First-principles data

hexagonal WRe4OsC3 [P6_3mc]; r²SCAN; shear modulus 280 GPa; Young's modulus 687 GPa
orthorhombic BaFe2O4 [Cmc2_1]; r²SCAN+U; shear modulus 32 GPa; Young's modulus 85 GPa
MgTi2CN2 [P-3m1]; r²SCAN; shear modulus 177 GPa; Young's modulus 422 GPa
monoclinic Fe3ScO6 [P2_1]; r²SCAN+U; shear modulus 66 GPa; Young's modulus 175 GPa
trigonal LiScGaZr2N5 [P3m1]; r²SCAN; shear modulus 91 GPa; Young's modulus 227 GPa
Fe4Al3 [I4/mmm]; r²SCAN; shear modulus 74 GPa; Young's modulus 190 GPa
cubic La2FeGa6 [Fm-3m]; GGA-PBEsol; shear modulus 45 GPa; Young's modulus 115 GPa
orthorhombic Rb2AuBi [Cmcm]; r²SCAN+rVV10; shear modulus 6 GPa; Young's modulus 16 GPa
trigonal Sr2YMn2FeO9 [P3]; r²SCAN+U; shear modulus 100 GPa; Young's modulus 253 GPa
Mg3Hf5B8 [P-3m1]; r²SCAN; shear modulus 99.1 GPa; Young's modulus 240 GPa
monoclinic Mn2NiCuAl2 [C2/m]; r²SCAN; shear modulus 87 GPa; Young's modulus 210 GPa
orthorhombic Li5AsO [Ama2]; r²SCAN+rVV10; shear modulus 35 GPa; Young's modulus 83 GPa
tetragonal La4CuMn3P3O4Te [P4/nmm]; r²SCAN; shear modulus 37 GPa; Young's modulus 97 GPa
rhombohedral Al3O3N [R-3m]; r²SCAN; shear modulus 150 GPa; Young's modulus 370 GPa [measured: Al3O3N (spinel, Fd-3m): Young's modulus = 330 GPa (298 K)]
trigonal CoNi2Be3 [P-3m1]; r²SCAN; shear modulus 140 GPa; Young's modulus 342 GPa
orthorhombic BaCuScTe3 [Cmcm]; r²SCAN+rVV10; shear modulus 26 GPa; Young's modulus 65 GPa
cubic Nb3Fe2CoB [Fd-3m]; r²SCAN; shear modulus 88 GPa; Young's modulus 228 GPa
orthorhombic TaNb7Mn16Sn8 [Pmm2]; r²SCAN; shear modulus 60 GPa; Young's modulus 147 GPa
hexagonal Fe3GaSn2 [P6/mmm]; r²SCAN; shear modulus 63 GPa; Young's modulus 157 GPa
monoclinic Mo6Fe5BeB6 [P2_1/m]; r²SCAN; shear modulus 166 GPa; Young's modulus 412 GPa
hexagonal NiPdGe [P-62m]; r²SCAN; shear modulus 54 GPa; Young's modulus 146 GPa
orthorhombic TbMo2Fe10 [Immm]; GGA-PBEsol; shear modulus 81 GPa; Young's modulus 209 GPa
orthorhombic Mn2NiSb [Pmn2_1]; r²SCAN; shear modulus 20 GPa; Young's modulus 54 GPa
monoclinic KCN [C2/m]; r²SCAN; shear modulus 9 GPa; Young's modulus 24 GPa